Simulation summary

AgSe2Y [#113], (100) surface plane, thickness t = 13.2 Å by r2SCAN+rVV10 -> electron affinity χ 4.40 eV